Calculated properties

LaCeIr2Ga6 (Amm2, orthorhombic), under biaxial strain of +2% in the (001) plane, other dimensions fixed | MACE-MPA-0 (machine-learned potential) | strain energy: 6.999 meV per atom | ⟨σ∥⟩ (tension positive): 2.668 GPa